Calculated properties

crystal, symmetry, system, functional, result, experiment
cubic Mn7Fe, No. 229, -, r²SCAN, ρ 6.67 g cm⁻³; decomposition energy (negative if stable) 53 meV per atom; crystal binding energy relative to isolated atoms 3.36 eV per atom; density of states at the Fermi level 0.94 per eV per atom, -
monoclinic RuTe2, No. 12, NM calculation, r²SCAN, ρ 8.21 g cm⁻³; crystal binding energy relative to isolated atoms 3.90 eV per atom, "RuTe2 (pyrite, Pa-3): density = 9.066 g/cm³"
rock-salt RaS, -, -, r²SCAN+rVV10, ρ 6.00 g cm⁻³; decomposition energy (negative if stable) -313 meV per atom; crystal binding energy relative to isolated atoms 4.66 eV per atom, density = 6.03 g/cm³
monoclinic Bi2(SeO3)2(SeO4), No. 15, -, r²SCAN+rVV10, ρ 6.23 g cm⁻³; decomposition energy (negative if stable) -23 meV per atom; crystal binding energy relative to isolated atoms 3.84 eV per atom, -
cubic MgFeCr4O8, No. 216, -, r²SCAN+U, ρ 4.71 g cm⁻³; decomposition energy (negative if stable) 2 meV per atom, -
Y4Au3Ge, Amm2, -, r²SCAN, ρ 8.88 g cm⁻³; decomposition energy (negative if stable) 23 meV per atom; crystal binding energy relative to isolated atoms 4.78 eV per atom; density of states at the Fermi level 0.76 per eV per atom, -
monoclinic SiP2O7, -, -, r²SCAN+rVV10, ρ 3.14 g cm⁻³; decomposition energy (negative if stable) -47 meV per atom; crystal binding energy relative to isolated atoms 5.74 eV per atom, "SiP2O7 (AIII, monoclinic, P21/c): density = 3.046 g/cm³ (single crystal, X-ray density, X-ray diffraction)"
orthorhombic Mg2CdTeSe2, No. 36, -, r²SCAN, ρ 4.23 g cm⁻³; decomposition energy (negative if stable) 46 meV per atom; crystal binding energy relative to isolated atoms 3.10 eV per atom, -